Calculated properties

Hg$_8$MgCdSe$_8$Te$_2$ (space group C2) by SOGGA11 => E$_{form}$ -0.37 eV/atom
intermetallic PdNi$_5$ (space group P$\bar{6}$2m), (10$\bar{1}$0)-oriented surface, 7.5 Å film by GGA-PBEsol => γ$_{surf}$ 2.49 J/m2
intermetallic Zr$_3$Ti$_2$Zn, (110)-oriented film, about 9 Å thick, with Mn for the outermost Ti by HSE => average DOS within approximately ±0.2 eV of the Fermi level 0.687 states/eV per atom
Zn3In2Se6 (space group R3), Sb substituting for Se (site 1 of 4), 1 in 18 by HSE => calculated maximum gap around the Fermi energy 1.225 eV, calculated occupied-unoccupied gap 0.000 eV
intermetallic SrCa$_3$Rh (space group P$\bar{1}$), (001)-oriented surface, 14.1 Å film by MACE-MPA-0 (machine-learned potential) => γ$_{surf}$ 0.35 J/m2
magnesium niobium oxide Mg$_3$Nb$_2$O$_8$ (space group C2/m), Cl-for-O substitution (next to 1 Nb), 1 in 16 by r²SCAN => net spin magnetic moment per cell 1 Bohr magnetons
potassium lithium oxide KLiO (space group Cmce), (001)-oriented surface, 9.6 Å film by HSEsol => calculated minimum vertical band gap 3.224 eV
In$_2$GeSTe$_2$ (space group I4mm), (110)-oriented surface, 8.9 Å film by SG4 (remark: doubtful: the cell's symmetry or starting geometry may have kept it from a lower structure) => work function Φ 4.23 eV
intermetallic Ni$_3$Cu$_5$ (space group Cmmm) by PET-OMat-S (machine-learned potential) => atomic volume 11.3 A^3/atom
intermetallic Au$_6$Zn$_8$Ga (space group R$\bar{3}$) by r²SCAN+SOC => atomic volume 17.1 A^3/atom
Ca3Mg4 (space group I4/mmm), (001) surface, 14.7 Å film by r²SCAN => γ$_{surf}$ 0.52 J/m2
Cu$_2$HfSe$_2$Te (space group C2/m), (110)-oriented surface, 7.7 Å film by r²SCAN+rVV10 => electron affinity (EA) 4.09 eV
zirconium lead oxide ZrPbO$_4$ (space group I4$_1$md) by GGA-PBEsol => hole effective mass (harmonic mean over directions) 1.856 m_0, Hill-averaged shear modulus G$_H$ 66.84 GPa, Young's modulus E in the Hill approximation 177.4 GPa, C11 334.3 GPa, C12 9.27 GPa
niobium palladium antimonide Nb$_2$Pd$_9$Sb (space group P4/mmm), Cr-for-Nb substitution, 1 in 4 by r²SCAN => length of lattice vector a 3.958 angstrom, lattice constant c 11.93 angstrom, mean distance between the dopant and its 12 nearest neighbours 2.787 angstrom, lattice volume change on a per-atom basis -0.888 %
strontium rhodium arsenide SrRhAs (space group P6$_3$/mmc), neutral As vacancy, 24-atom cell by r²SCAN => average DOS within approximately ±0.4 eV of the Fermi level 0.691 states/eV per atom
Cs$_3$Ca$_3$SeI$_8$ (space group P1), middle pair by HSE (remark: doubtful: the reference from which the result counts may be unsound) => pair interaction energy (negative = attractive) -1.171 eV